First-principles data

shandite-type Co₃Sn₂S₂, Se-on-S substitution, on 1 of 8 sublattice sites by DFT-PBEsol -> net spin magnetic moment per cell 3.985 Bohr magnetons, largest local magnetic moment (spin contribution) 0.344 Bohr magnetons
rhombohedral LaOF, neutral La-site vacancy, supercell size: 24 atoms by DFT-PBEsol -> net spin magnetic moment per cell 3 Bohr magnetons, largest local magnetic moment (spin contribution) 0.554 Bohr magnetons
CdZrN₂ [R3̄m, no. 166], neutral Cd-site vacancy, supercell size: 28 atoms by DFT-PBE (remark: doubtful: the moment doesn't fit the electron count, so bands are partly filled on this k-mesh) -> net spin magnetic moment per cell 0.795 Bohr magnetons, largest local magnetic moment (spin contribution) 0.066 Bohr magnetons
CaFCl [P4/nmm, no. 129], O-on-F substitution, biaxial ε_∥ = +0.75% on (001), 25% O by DFT (LDA) -> net spin magnetic moment per cell 1 Bohr magnetons, largest local magnetic moment (spin contribution) 0.480 Bohr magnetons
beta-Si₃N₄, Sb-on-Si substitution, on 1 of 12 sublattice sites by DFT-r2SCAN -> net spin magnetic moment per cell 1 Bohr magnetons, largest local magnetic moment (spin contribution) 0.223 Bohr magnetons
graphite (C) [P6₃/mmc, no. 194], N substitutional (site 1 of 2), 3.57% N doping by DFT-HSE06 (remark: doubtful) -> net spin magnetic moment per cell 0.500 Bohr magnetons, largest local magnetic moment (spin contribution) 0.053 Bohr magnetons
ordered In₀.₇₅Ga₀.₂₅As₀.₅Sb₀.₅ [R3m, no. 160], neutral As-on-In antisite (next to 3 As and 1 Sb), supercell size: 32 atoms by DFT-PBE (remark: doubtful) -> net spin magnetic moment per cell 0.126 Bohr magnetons, largest local magnetic moment (spin contribution) 0.013 Bohr magnetons
Ti2Pt2GeSi [R3m], neutral Ti-on-Pt antisite (next to 1 Ge, 3 Si and 4 Ti), 24-atom cell by TASK (remark: doubtful: the moment doesn't fit the electron count, so bands are partly filled on this k-mesh) -> net spin magnetic moment per cell 4.212 Bohr magnetons, largest local magnetic moment (spin contribution) 1.110 Bohr magnetons
ordered Sn₀.₅Ge₀.₅ [P3m1, no. 156], In-on-Sn substitution (site 2 of 4), biaxial ε_∥ = +1% on (0001), 6.25% In by DFT (LDA) (remark: doubtful) -> net spin magnetic moment per cell 0.000 Bohr magnetons, largest local magnetic moment (spin contribution) 0.000 Bohr magnetons
ordered In₀.₂₅Ga₀.₁₂₅Al₀.₆₂₅N [P3m1, no. 156], neutral Al-site vacancy (site 5 of 5), supercell size: 48 atoms by DFT-PBE (remark: doubtful: the moment doesn't fit the electron count, so bands are partly filled on this k-mesh) -> net spin magnetic moment per cell 2.794 Bohr magnetons, largest local magnetic moment (spin contribution) 0.443 Bohr magnetons
ordered In₀.₈₇₅Ga₀.₁₂₅Te₀.₁₂₅Se₀.₈₇₅ [P3m1, no. 156], Sb-on-Se substitution (site 4 of 7), on 1 of 28 sublattice sites by r2SCAN+D3(BJ)-ATM (remark: doubtful: the moment doesn't fit the electron count, so bands are partly filled on this k-mesh) -> net spin magnetic moment per cell 0.892 Bohr magnetons, largest local magnetic moment (spin contribution) 0.121 Bohr magnetons
TiVO₃ [R3c, no. 161], Pb-on-vanadium substitution, 12.5% Pb doping by DFT-r2SCAN (remark: not the ground state) -> net spin magnetic moment per cell 21 Bohr magnetons, largest local magnetic moment (spin contribution) 2.357 Bohr magnetons
NaAlSTe [Pmm2], Bi substituting for Te, 1 in 8 by DFT-PBEsol (remark: doubtful) -> net spin magnetic moment per cell 0.406 Bohr magnetons, largest local magnetic moment (spin contribution) 0.120 Bohr magnetons
InGaO3 [R32], neutral Ga vacancy, 40-atom cell by DFT-PBEsol -> net spin magnetic moment per cell 2.999 Bohr magnetons, largest local magnetic moment (spin contribution) 0.279 Bohr magnetons
alpha-SnS [Pnma, no. 62], Ga-on-Sn substitution, 12.5% Ga doping by HSEsol (remark: doubtful) -> net spin magnetic moment per cell 0.500 Bohr magnetons, largest local magnetic moment (spin contribution) 0.165 Bohr magnetons
HfGeO4 [Cmmm], neutral Ge vacancy, 48-atom cell by AM05 (remark: doubtful: the moment doesn't fit the electron count, so bands are partly filled on this k-mesh) -> net spin magnetic moment per cell 2.897 Bohr magnetons, largest local magnetic moment (spin contribution) 0.399 Bohr magnetons